First-principles data

Compound  Space group  Case  Functional  Remark  Result
4H-silicon carbide  -  under biaxial strain of +2.25% in the (0001) plane, other dimensions fixed  LDA  -  energy relative to the unstrained cell 19.11 meV/atom; mean in-plane stress, positive in tension 12.76 GPa
tetragonal Cs₂BaSnI₆  P4/m  under biaxial strain of -0.5% in the (001) plane  PET-MAD-S 1.6 (machine-learned potential)  -  energy relative to the unstrained cell 0.237 meV/atom; mean in-plane stress, positive in tension -0.148 GPa
hexagonal CrNiSb  P-62m  under biaxial strain of +1% in the (0001) plane, other dimensions fixed  PET-OMat-S (machine-learned potential)  -  energy relative to the unstrained cell 1.878 meV/atom; mean in-plane stress, positive in tension 1.796 GPa
B1 strontium selenide  -  +1.2% strain applied along the [001] axis  SevenNet-0 (machine-learned potential)  -  energy relative to the unstrained cell 1.009 meV/atom; uniaxial stress, positive in tension 0.846 GPa
monoclinic GeSiO₄  C2  -4.5% strain applied along the [001] axis  MACE-MPA-0 (machine-learned potential)  -  energy relative to the unstrained cell 4.795 meV/atom; uniaxial stress, positive in tension -2.179 GPa
tetragonal Sr₂TiSnO₆  I4/m  under biaxial strain of -1.5% in the (100) plane  rigid-ion Morse (force field)  doubtful  energy relative to the unstrained cell 6.045 meV/atom; mean in-plane stress, positive in tension -5.187 GPa
rhombohedral MgZn₄O₅  R-3m  under biaxial strain of -1% in the (0001) plane  MACE-MPA-0 (machine-learned potential)  -  energy relative to the unstrained cell 2.111 meV/atom; mean in-plane stress, positive in tension -3.402 GPa
tetragonal Al₃As₂Sb  I-4m2  under biaxial strain of -1% in the (001) plane  PET-OMAD-S (machine-learned potential)  -  energy relative to the unstrained cell 1.445 meV/atom; mean in-plane stress, positive in tension -0.921 GPa
TiNb3Ru4  P4/mmm  -1.2% biaxial strain in the (001) plane  SevenNet-0 (machine-learned potential)  -  energy relative to the unstrained cell 1.340 meV/atom; mean in-plane stress, positive in tension -1.024 GPa
β-zinc metaphosphate  -  under biaxial strain of +2% in the (001) plane  PET-OMAD-S+D3(BJ) (machine-learned potential)  -  energy relative to the unstrained cell 2.722 meV/atom; mean in-plane stress, positive in tension 1.672 GPa
hexagonal Zr₃W₂Si₃  P6₃/mcm  sheared by +5.4% between the [11-20] and [1-100] axes  PET-OMat-S (machine-learned potential)  -  energy relative to the unstrained cell 13.60 meV/atom; shear stress 4.757 GPa
tetragonal Cs₂LiInCl₆  P4/mmm  +2.4% strain applied along the [110] axis  PET-MAD-S 1.6+D3(BJ) (machine-learned potential)  -  energy relative to the unstrained cell 2.045 meV/atom; uniaxial stress, positive in tension 0.968 GPa
orthorhombic Ag₃Cu₃Sn₂  Pmm2  under biaxial strain of -2% in the (001) plane  MACE-MPA-0 (machine-learned potential)  -  energy relative to the unstrained cell 3.555 meV/atom; mean in-plane stress, positive in tension -1.627 GPa
monoclinic H₃TeCCl₃  P2₁/c  +2% strain applied along the [010] axis  r2SCAN+D3(BJ)  -  energy relative to the unstrained cell 0.119 meV/atom; uniaxial stress, positive in tension 0.152 GPa
orthorhombic Sc₆GaN₇  Immm  under biaxial strain of +1% in the (001) plane, other dimensions fixed  SevenNet-l3i5 (machine-learned potential)  -  energy relative to the unstrained cell 3.329 meV/atom; mean in-plane stress, positive in tension 4.612 GPa
Ti3Nb2C2N3  Imm2  -0.75% biaxial strain in the (001) plane  MACE-MPA-0 (machine-learned potential)  -  energy relative to the unstrained cell 2.090 meV/atom; mean in-plane stress, positive in tension -4.384 GPa
monoclinic Si₄Ge₃Sn  Pm  under biaxial strain of +1.5% in the (100) plane, other dimensions fixed  PBE  -  energy relative to the unstrained cell 5.413 meV/atom; mean in-plane stress, positive in tension 2.488 GPa
Mn3OF5  P-1  +4.5% biaxial strain in the (001) plane, other dimensions held  CHGNet 0.3.0 (machine-learned potential)  not the ground state  energy relative to the unstrained cell 20.23 meV/atom; mean in-plane stress, positive in tension 4.884 GPa
tetragonal Ni₂B (dinickel boride)  I4/mcm  under biaxial strain of -2% in the (100) plane  PET-OMAD-S (machine-learned potential)  -  energy relative to the unstrained cell 8.432 meV/atom; mean in-plane stress, positive in tension -7.990 GPa
monoclinic Y₂GeSiO₇  Cm  -1.5% strain applied along the [001] axis  r²SCAN  -  energy relative to the unstrained cell 1.172 meV/atom; uniaxial stress, positive in tension -1.676 GPa
GaSe (gallium(II) selenide)  -  2D slab, εxx = +1%, other strain components zero, x ∥ shortest lattice vector  PBE  -  energy relative to the unstrained cell 0.531 meV/atom; uniaxial stress, positive in tension 0.675 N/m
SnPt₂S₂Te₃Se  -  2D slab, uniaxial strain of +2.4% parallel to the shortest primitive vector  PBEsol  -  energy relative to the unstrained cell 4.468 meV/atom; uniaxial stress, positive in tension 1.498 N/m
Pb3CdSe4  C2/m  +3% biaxial strain in the (100) plane, other dimensions held  PBE  -  energy relative to the unstrained cell 15.97 meV/atom; mean in-plane stress, positive in tension 2.732 GPa
orthorhombic SnGeN₂  Ima2  under biaxial strain of +1% in the (001) plane  PET-OMAD-S+D3(BJ) (machine-learned potential)  -  energy relative to the unstrained cell 2.056 meV/atom; mean in-plane stress, positive in tension 2.401 GPa